First-principles data

[HSE06+D3] Al2Te5 (No. 2): volume per atom = 33.0 A^3/atom
[HSE06] CoIr4Ru4, (100) film, about 8 Å thick (on the ordered crystal's own axes): D(E) averaged from about 0.2 eV below to about 0.2 eV above E_F = 0.667 states/eV per atom, DOS spin polarization near E_F = -13.03 %, largest on-site spin moment = 2.257 μB
[PET-MAD-S 1.6 (machine-learned potential)] Ag4CaSb (No. 216): volume per atom = 20.8 A^3/atom
[PBEsol] ReU3O12 (No. 229) (remark: doubtful: the cell and its end members may not have kept one structure): ΔH_mix relative to UO3 (Pm-3m) and ReO3 (Pm-3m) = 77.08 meV atom⁻¹
[r²SCAN] Ta4Mn5Al (P4/mmm), neutral Ta vacancy (8-fold site), 40-atom cell (remark: doubtful: the reference from which the result counts may be unsound): average outward relaxation of the first-neighbor shell around the defect = 0.026 Å, largest displacement magnitude among host-lattice atoms = 0.223 Å
[LDA] CsInBr3 (R-3), (10-10) surface, 9.4 Å film: conduction band minimum below the vacuum level = 4.29 eV
[r²SCAN] Al4Pd3Ca2Ge (No. 115), Y_Ca, 1 in 8: lattice parameter a = 4.215 Å, lattice parameter c = 10.66 Å, doped-site bond distance d_avg, averaged over the 16 nearest neighbours = 3.299 Å, ΔV_atom/V_atom = -0.482 %
[r²SCAN] Ti2V2AlN3 (P63/mmc), O substituting for N (next to 6 Ti), 5.56% O: D(E) averaged from about 0.4 eV below to about 0.4 eV above E_F = 0.532 states/eV per atom
[r²SCAN] Pt4Co3WMo (No. 8): net magnetization = 0.43 Bohr magnetons per atom
[r²SCAN] InFeZr2 (No. 123), (1 1 0)-oriented surface, 6.7 Å film (remark: doubtful): net magnetization = 0.17 Bohr magnetons per atom
[HSE06] Zn4HgS3Se2 (No. 44), (0 1 0)-oriented surface, 7.9 Å film: surface energy σ = 0.35 J/m2
[rev-vdW-DF2] CoSc2SiGe (No. 12), Zr_Sc (6-fold site), 1 in 12: D(E) averaged from about 0.4 eV below to about 0.4 eV above E_F = 0.662 states/eV per atom
[PBEsol] PtCoIr2 (No. 160), (11-20)-oriented surface, 8.1 Å film: net magnetization = 0.49 Bohr magnetons per atom
[r²SCAN] Ag2In, (101) film, about 8 Å thick ({610} on the underlying cubic axes), with Au for the outermost In: E_vac − E_F = 4.39 eV
[r²SCAN] Ir5Nb3Ta (No. 44) (remark: doubtful: the cells may differ in a second way, such as a distortion that only some of them made, so their differences needn't come from the stated change): lattice parameter a = 3.922 Å, cell length b = 8.687 Å, lattice parameter c = 8.372 Å
[MS-B86bl] PbRa2TeO6 (No. 225), (1 1 0)-oriented surface, 12.3 Å film (remark: doubtful: it includes the strain energy of another functional's geometry): surface energy σ = 0.47 J/m2
[HSE06] Cd4S3Se (No. 12), Br_S (site 2 of 2), 1 in 12 (remark: doubtful: it includes the strain energy of another functional's geometry): energy of substitution = -0.18 eV
[HSE06] CuPS (Pnma), (010) surface, 3.5 Å film: theoretical band gap = 1.91 eV
[r2SCAN+rVV10] Pb3SnSe4 (No. 12): density ρ = 7.062 g cm⁻³, nearest-neighbor distance averaged over all atoms = 2.747 Å, lattice parameter a = 14.24 Å, cell length b = 8.232 Å, lattice parameter c = 9.712 Å, angle between the a and c axes of the conventional cell = 119.3 deg
[HSE06] Nb7Ru6B8 (P6/m), Ga substituting for B (6-fold site), 1 in 16: D(E) averaged from about 0.4 eV below to about 0.4 eV above E_F = 0.301 states/eV per atom
[PBEsol] LuTlPo2 (R-3m), (11-20) surface, 6.6 Å film: conduction band minimum below the vacuum level = 3.86 eV
[r2SCAN+SOC] Rh2MgSi (No. 63): D(E) averaged from about 0.4 eV below to about 0.4 eV above E_F = 0.487 states/eV per atom
[r²SCAN] PtTl2Cl5Br (No. 107), H_i (q = 0), 36-atom cell: theoretical maximum gap around the Fermi energy = 0.709 eV, theoretical energy of the lowest unoccupied state relative to the highest occupied state = 0.709 eV
[r²SCAN] FeTiK2O6 (No. 99): largest on-site spin moment = 2.115 μB